Computed values

Q: What does r²SCAN+rVV10 give for a free-standing (001) slab of polar orthorhombic (Pca21) Hf0.5Zr0.5O2 with 6 cation layers (each surface loses 1 O per 26 Å² cell and gains 2 Cl per atom lost, polar direction c, Hf and Zr ordered in alternate layers, face polarities refer to the film as cut) (remark: not checked against measurements; the film left that phase as it relaxed, and what it became depends on the search)?
A: The excess stress per face along the cell's 5.04 Å edge (positive if tensile) is -8.15 N/m and the magnitude of the shear excess stress per face along the cell's 5.04 Å edge is 0.22 N/m.

Task: estimate the ωB97M-V//r²SCAN+rVV10 result for the reaction Mg* + 2 F* + 2 Si(CH3)3(OCH3)(g) → Mg vacancy + Mg(OCH3)2(g) + 2 SiF(CH3)3(g) at a top Mg atom (originally bonded to 5 F) on MgF2(110) facet (surface area of 1.58 nm² per cell) (remark: r2SCAN+rVV10 missed its lab check on which materials etch).
Answer: overall reaction energy per atom removed 6.26 eV

Q: What does HISS give for interstitial H near the amorphous SiO2/β-Ga2O3(-201) interface (0.1 Å into the β-Ga2O3 from interface 2, bonded to 1 O at charge +1, bonded to 1 Ga at charge -1, Fermi level at the VBM of β-Ga2O3, against H2 molecules) (remark: one site in one model; its depth differs with its charge; not checked against measurements)?
A: The formation energy (charge -1) is 4.70 eV.

Q: What does r²SCAN on HSE06 geometries give for the Al–F complex (Al(La)–F(O)) in A-type La2O3 (charge 0, spin 1/2, on the O site with 6 La at a mean 2.73 Å, about C1 symmetry, nucleus: La with 6 O at 2.34 to 2.94 Å and 1 F at 2.72 Å, with the most spin) (remark: the cell is far too small for this state; the isotropic part lacks core polarization)?
A: The isotropic ¹³⁹La hyperfine coupling a is 61.8 MHz and the axial ¹³⁹La hyperfine coupling b (A∥ = a + 2b) is 8.99 MHz.

Q: What does LC-ωPBE-D3(BJ)/SMD//B3LYP-D4 give for aq. H2O2 oxidation of In(OH)2(H2O)-AsH2 (In-As bond, InAs cluster model) (+1 explicit H2O, [etchant] = 1 M, multi-step oxidation mechanism) (remark: this method missed its lab check; the metal has fewer neighbors than in many solids, so may react far more easily than its film; the metal may hold too few waters; ωB97M-V's barriers on metals are below measured ones)?
A: The Gibbs energy barrier at 25 °C (largest rise from the reactants or any minimum reached first) is 138.4 kJ/mol and the log10 of the Eyring rate per bond in s⁻¹ (25 °C, 1 mol/L of etchant) is -11.5.

Task: estimate the RPBE//rev-vdW-DF2 result for AlH3(N(CH3)3) adsorbed on Ru(0001) precovered with 2.5 acac per nm² (1.59 nm² cell, acac: acetylacetonate) (remark: the same calculation in rev-vdW-DF2 missed its lab check on clean surfaces).
Answer: adsorption energy (negative if bound) -1.60 eV

Task: estimate the r²SCAN+rVV10 with HSE06 band edges result for a Sc atom occupying a Mo lattice site (Sc(Mo)) in 2H-MoSe2 (remark: less sure for a partly filled d or f shell; this method missed its lab check).
Answer: transition level above valence band (0/-1) 0.34 eV, transition level below conduction band (0/-1) 1.05 eV, transition level above valence band (-1/-2) 0.80 eV and transition level below conduction band (-1/-2) 0.59 eV

Task: estimate the r²SCAN-D4//ωB97X-D3(BJ) result for gaseous Te(OiPr)2 (name: diisopropoxotellurium) (remark: not checked against measurements).
Answer: vertical ionization energy 7.77 eV, adiabatic ionization energy 7.38 eV, adiabatic electron affinity 1.35 eV and anion vertical detachment energy 2.60 eV